- PuIn2Ba3O9 [P-3m1, No. 164]: r²SCAN distance between the nearest plutonium and oxygen atoms 2.06 angstrom, distance between the nearest indium and oxygen atoms 2.10 angstrom, distance between the nearest barium and oxygen atoms 2.85 angstrom
- CuPd14Cr [P4/mmm, No. 123]: r²SCAN distance between the nearest chromium and palladium atoms 2.71 angstrom, distance between the nearest palladium and copper atoms 2.71 angstrom, nearest-neighbour Pd–Pd distance 2.71 angstrom
- Sn2AuAgSc2 [Pm, No. 6]: r²SCAN distance between the nearest silver and tin atoms 2.79 angstrom, distance between the nearest scandium and gold atoms 2.79 angstrom, distance between the nearest gold and tin atoms 2.80 angstrom, distance between the nearest scandium and silver atoms 2.80 angstrom
- NbGaCaO5 [C2/c, No. 15]: r²SCAN distance between the nearest gallium and oxygen atoms 1.83 angstrom, distance between the nearest niobium and oxygen atoms 1.96 angstrom, distance between the nearest calcium and oxygen atoms 2.34 angstrom
- InCu2Pt3 [Cmmm, No. 65]: r²SCAN distance between the nearest platinum and copper atoms 2.60 angstrom, distance between the nearest platinum and indium atoms 2.72 angstrom
- Pu3CoRb2O12 [P-1, No. 2]: r²SCAN+U distance between the nearest cobalt and oxygen atoms 1.83 angstrom, distance between the nearest plutonium and oxygen atoms 1.83 angstrom, distance between the nearest rubidium and oxygen atoms 2.92 angstrom
- Zn7Ti [R-3m, No. 166]: r²SCAN nearest-neighbour Zn–Zn distance 2.49 angstrom, distance between the nearest titanium and zinc atoms 2.69 angstrom
- SnCo2La6 [C2/m, No. 12]: r²SCAN distance between the nearest lanthanum and cobalt atoms 2.24 angstrom, nearest-neighbour La–La distance 2.98 angstrom, distance between the nearest lanthanum and tin atoms 3.30 angstrom
- Cu3MgY2Ge4 [P-4m2, No. 115]: r²SCAN distance between the nearest copper and germanium atoms 2.34 angstrom, distance between the nearest magnesium and germanium atoms 2.59 angstrom, distance between the nearest yttrium and germanium atoms 3.11 angstrom
- Pt5IrFe2 [Pbam, No. 55]: r²SCAN distance between the nearest iron and iridium atoms 2.69 angstrom, distance between the nearest iron and platinum atoms 2.71 angstrom, nearest-neighbour Pt–Pt distance 2.71 angstrom
- YBa2S3 [P-3m1, No. 164]: r²SCAN+rVV10 distance between the nearest yttrium and sulfur atoms 2.83 angstrom, distance between the nearest barium and sulfur atoms 3.09 angstrom
- Zn5Ir2 [C2/c, No. 15]: r²SCAN distance between the nearest iridium and zinc atoms 2.54 angstrom
- BiSc6P4 [Cmcm, No. 63]: r²SCAN distance between the nearest scandium and phosphorus atoms 2.55 angstrom, distance between the nearest scandium and bismuth atoms 2.97 angstrom
- Pu3PrNa4S8 [R-3m, No. 166]: r²SCAN distance between the nearest plutonium and sulfur atoms 2.81 angstrom, distance between the nearest praseodymium and sulfur atoms 2.86 angstrom, distance between the nearest sodium and sulfur atoms 2.92 angstrom
- Pt3CoCa2Ge4 [P-4m2, No. 115]: r²SCAN distance between the nearest cobalt and germanium atoms 2.46 angstrom, distance between the nearest platinum and germanium atoms 2.46 angstrom, distance between the nearest calcium and germanium atoms 3.23 angstrom
- InEu3P3 [Pnma, No. 62]: r²SCAN+rVV10 distance between the nearest indium and phosphorus atoms 2.59 angstrom, distance between the nearest europium and phosphorus atoms 2.92 angstrom
- Hg2K3 [Immm, No. 71]: r²SCAN nearest-neighbour Hg–Hg distance 2.89 angstrom, distance between the nearest potassium and mercury atoms 3.57 angstrom
- BiTbI6 [C2, No. 5]: r²SCAN+rVV10 distance between the nearest terbium and iodine atoms 3.03 angstrom, distance between the nearest bismuth and iodine atoms 3.08 angstrom
- YbLiFr2I6 [Fm-3m, No. 225]: r²SCAN+rVV10 distance between the nearest lithium and iodine atoms 2.94 angstrom, distance between the nearest ytterbium and iodine atoms 2.99 angstrom, distance between the nearest francium and iodine atoms 4.19 angstrom
- Na3Bi(AsO4)(BO3) [P21/m]: r²SCAN distance between the nearest boron and oxygen atoms 1.33 angstrom, distance between the nearest arsenic and oxygen atoms 1.67 angstrom, distance between the nearest bismuth and oxygen atoms 2.19 angstrom, distance between the nearest sodium and oxygen atoms 2.29 angstrom
- HfDy2Li2S6 [C2/m, No. 12]: r²SCAN distance between the nearest hafnium and sulfur atoms 2.54 angstrom, distance between the nearest lithium and sulfur atoms 2.62 angstrom, distance between the nearest dysprosium and sulfur atoms 2.70 angstrom
- Cu2SF [R-3m, No. 166]: r²SCAN distance between the nearest copper and fluorine atoms 1.90 angstrom, distance between the nearest copper and sulfur atoms 2.31 angstrom
- RaYbSi4N7 [P63mc]: r²SCAN distance between the nearest silicon and nitrogen atoms 1.71 angstrom, distance between the nearest ytterbium and nitrogen atoms 2.31 angstrom, distance between the nearest radium and nitrogen atoms 3.00 angstrom
- HfPu2Cs2Se6 [C2/m, No. 12]: r²SCAN+rVV10 distance between the nearest hafnium and selenium atoms 2.70 angstrom, distance between the nearest plutonium and selenium atoms 2.91 angstrom, distance between the nearest cesium and selenium atoms 3.56 angstrom